First-principles data

Formula, Case, Functional, Remark, Mean d(N-Al) of the bonds to the surface [Å], Mean Bader charge of the largest adsorbed fragment of a molecule [e], "Supercell dipole moment change from the uninhibited surface, positive when the positive end points to the vacuum [e Å]"
a-Al₂O₃ with a surface OH coverage of 7.2 per nm², "inhibitor layer of butylamine (bound by BuNH2 + OH* → C4H10N* + H2O), 1.11 nm² slab cell, inhibitor loading 0.9 molecules/nm²", r2SCAN+rVV10, one patch of a glass that a learned potential made; some protons have moved; the slab has a lower form, 2.11, 0.02, 0.31